DFT results

Task: estimate the HISS result for V_O with added H near the a-Al$_2$O$_3$/a-InGaZnO$_4$ interface (1.2 Å from interface 1 on the amorphous Al$_2$O$_3$ side) (remark: one site in one model; a metastable level in HSE06; the passivant doesn't stay bonded at the defect; includes a wider rearrangement of the stack; the same calculation in HSE06 missed its lab check).
Answer: E$_t$ − E$_v$ (+2/+1), a-InGaZnO$_4$ 2.49 eV

Q: What does LDA on r2SCAN+rVV10 geometries give for yttrium replacing hafnium paired with a vacancy of oxygen at the 180-degree domain wall on (010) in polar orthorhombic (Pca21) Hf$_{0.5}$Zr$_{0.5}$O$_2$ (tetragonal pattern preserved, polar layers aligned, layered cation ordering along c, charge state +1, defect at (0, 0, 0) and (-0.25, -0.25, -0.25) in the nonpolar parent cell, 3-fold coordinated O site, one defect per 53 Å² of wall area, wall motion with O remaining inside its cation tetrahedron) (remark: not checked against measurements)?
A: The clean-wall barrier for an equal wall area is 0.080 eV.

Q: What does optB88-vdW//rev-vdW-DF2 give for the reaction CH3C(CH2)OH* → CH3C(CH)OH* + H* on Ni(111) (remark: not checked against measurements)?
A: The ΔE$_{rxn}$ (species adsorbed separately) is -0.12 eV.

Q: What does r2SCAN+rVV10 give for layered hexagonal (held flat) AlN with Li on 4.17% of the cation sites and Ti on 8.33% of the cation sites (stress-free, one quasi-random Al42Ti4Li2N48 cell) (remark: not checked against measurements)?
A: The cell parameter a is 3.314 angstrom and the c is 4.141 angstrom.

Q: What does ωB97X-D3(BJ) give for gaseous MoCp2Cl2⁻ (doublet, in loosely held pieces, anion of: dichlorobis(cyclopentadienyl)molybdenum)?
A: The q$_{Hirshfeld}$(Mo) is 0.48 e, the lowest Cl Hirshfeld atomic charge is -0.72 e, the highest q$_{Hirshfeld}$ among the Cl atoms is -0.34 e, the Hirshfeld spin population ρ$_{spin}$(Mo) is 0.75, the minimum Cl atomic spin population (Hirshfeld) is 0.00 and the highest Hirshfeld spin population among the chlorine atoms is 0.08.

Task: estimate the scalar-relativistic ωB97M-V result for a free pair of neutral arsenic and niobium atoms (lowest-energy state found, with respect to the isolated atoms) (remark: not checked against measurements).
Answer: energy relative to the separated atoms at R = 2.2 Å -2.792 eV

Q: What does r2SCAN molecular dynamics give for the recoil ejection of Ge from the surface of pristine (100)-oriented Si$_{0.5}$Ge$_{0.5}$ surface with p(2×2)-ordered asymmetric dimers (kick along the outward normal to the Ge atom, which has 2 Ge-Ge and 1 Ge-Si bonds to the surface and is outermost, 1.22 nm² cell at 0 K, one trajectory after a recoil of 7.518 eV)?
A: The displacement of Ge along the outward surface normal after 13.26 fs is 0.58 angstrom, the displacement of Ge along the outward surface normal after 24.39 fs is 1.03 angstrom, the displacement of Ge along the outward surface normal after 39.78 fs is 1.56 angstrom, the displacement of Ge along the outward surface normal after 58.18 fs is 2.08 angstrom, the displacement of Ge along the outward surface normal after 75.94 fs is 2.52 angstrom and the displacement of Ge along the outward surface normal after 99.55 fs is 3.01 angstrom.

Q: What does PBEsol ΔSCF on r2SCAN+rVV10 geometries give for a surface Si atom (bonded to 3 O, and to N of the adsorbate; 1.4 Å below the adsorbate-free surface's top heavy atom) beside reacted ZrCp(NMe2)3 (split into C9H17N2Zr (on O) and C2H6N (on Si)) on dried amorphous SiO$_2$ substrate with exposed, strained silicon sites and 1.4 × 10¹⁴ free OH groups per cm² (0.69 nm⁻² coverage) (remark: its lab check passed, but had no case like this; one small patch, and a learned potential made the glass; the surface is metastable, as it has a lower form; other products may be lower)?
A: The Si 2p3/2 binding energy (referenced to the vacuum level of the adsorbate-free surface, calibrated to one measured line) is 107.91 eV and the Si 2p3/2 chemical shift referenced to the substrate's own Si 2p3/2 line is -0.66 eV.

Q: What does transition-state theory on r2SCAN+rVV10 give for the reaction Hf(NMe2)4 → HfC8H24N4(H2)* (in which the surface's O-H bond parts, with what it took from the surface in brackets; Hf(NMe2)4 = tetrakis(dimethylamido)hafnium) at a full inhibitor layer of trimethoxy(propyl)silane (bound by Si(nPr)(OMe)3 + H* → SiC5H13O2* + CH4O; 2.0 per nm²), less one molecule per cell, on amorphous WO$_3$ with 4.1 × 10¹⁴ OH/cm² (model of W native oxide) (lateral cell area 1.46 nm², under 10 Pa of gas) (remark: not checked against measurements; from a constrained structure, not a true saddle; one patch of a glass that a learned potential made; the final products' energy is unknown; with estimated vibrations)?
A: The log10 of the site-normalised net rate (s⁻¹) at 150 °C, parallel reactions not considered is -38.0, the log10 of the site-normalised net rate (s⁻¹) at 250 °C, parallel reactions not considered is -31.8 and the log10 of the site-normalised net rate (s⁻¹) at 350 °C, parallel reactions not considered is -27.6.

Q: What does HSE06 give for Cr at the Al position in sapphire (aluminium oxide) (charge 0, spin 3/2, about C3 symmetry, nucleus: Al with 6 O at 1.85 to 1.97 Å, 3.49 Å from the atom with the most spin, mean of 3 alike)?
A: The aluminum-27 nuclear quadrupole coupling eQV_zz/h is 1.97 MHz, the η is 0.21, the Voronoi atomic spin population ρ is 0.002 electrons, the local s-channel spin population (PAW-sphere projection) is 0.001 electrons and the p-projected spin magnetization within the atom's PAW sphere is 0.001 electrons.

Task: estimate the rev-vdW-DF2 result for the band of the bend of OH bonded to Hf (one mode per cell) at the reacting site before the step O-H* + Hf(OMe)4 → O-Hf(OMe)3* + MeOH on hydroxylated m-HfO$_2$(-111) surface (OH coverage: 2.3 nm⁻² terminal, 2.3 nm⁻² bridging) (computational cell 1.3 nm² in area) (remark: not checked against measurements).
Answer: infrared intensity per cell for polarization perpendicular to the surface 21 km/mol

Q: What does PBEsol give for non-crystalline Mo$_{30}$Si$_{45}$N$_{25}$ (generated by melt quenching) (remark: a learned potential made the glass)?
A: The density of states at the Fermi level is 0.36 states/(eV atom).